Calculated properties

Ti2C [R-3m] by PBEsol => formation enthalpy -0.7 eV per atom
Zn4Cd2Se4STe [P1] by PBEsol => me* 0.09 m₀
3R-InCuO2, strained +3.6% in shear between [11-20] and [1-100] by PET-MAD-S 1.6 (machine-learned potential) => strain energy per atom 2.682 meV/atom, shearing stress 1.776 GPa
CSe [Pnma], pressure: 1.5 GPa by r2SCAN+D3(BJ) => ΔV/V0 -16.64 %
Ti4AuAg [P4/mmm] by AM05 => electronic density of states near the Fermi level (within about 0.2 eV) 0.614 states/eV per atom
IrSiSe [P21/c] by r2SCAN => theoretical minimum direct energy gap 1.365 eV
NiCr4AgTe8 [F-43m] by HSE12 (remark: doubtful) => net magnetization 0.7 Bohr magnetons per atom
Ca4Ba3O7 [Immm] by r2SCAN (remark: doubtful) => directionally averaged hole effective mass (harmonic mean) 0.914 m₀